formula, space group, functional, remark, energy of mixing from VNi2 and VCo2 in the Immm structure [meV/atom]
VCoNi, "Imm2, orthorhombic", DFT-r2SCAN, doubtful: the cell and its end members may not have kept one structure, 67.06